DFT results

When AsPSe glass (atomic ratio As:P:Se = 7:13:80) is calculated with r²SCAN with HSE06's shift (remark: a learned potential made the glass; this method failed a lab check: Tauc gap, between like materials), the calculated optical band gap E$_g$ from the Tauc plot is 1.57 eV.
When Si–Ta–O glass (24 at.% Si, 8 at.% Ta and 68 at.% O) is calculated with a learned potential, the mass density is 3.423 g/cm3, the number density (ρ$_N$) is 64.23 atoms/nm³ and the ⟨CN_cation⟩ is 4.294.
We ran HSE06 on amorphous Al55Sr31Ti8Si6 oxide (remark: a learned potential made the glass) and found that its calculated bandgap with tail states is 4.69 eV.
When amorphous Si86Sc14 oxynitride with 12% N is calculated with HSE06 (remark: a learned potential made the glass), the calculated bandgap with tail states is 5.00 eV.
When amorphous Si61C20N19 at 2.745 g/cm³ is calculated with r²SCAN (remark: a learned potential made the glass), the low-frequency dielectric constant is 15.5.
When amorphous Si46Se54 is calculated with r²SCAN+rVV10 (remark: a learned potential made the glass), the mass density is 3.222 g/cm3, the E is 28.1 GPa, the CN_avg is 2.92, the mean bond length is 2.316 angstrom and the E$_{form}$ is -0.272 eV/atom.
We ran r²SCAN+rVV10 on amorphous Al77La23 oxynitride with 24% N (remark: a learned potential made the glass) and found that its mass density is 4.063 g/cm3, its E is 125 GPa, its ⟨CN_cation⟩ is 4.75, its mean bond length is 2.051 angstrom and its E$_{form}$ is -2.85 eV/atom.
We ran r²SCAN with HSE06's shift on SbSe glass (atomic ratio Sb:Se = 58:42) (remark: a learned potential made the glass) and found that its refractive index (1550 nm) is 4.739.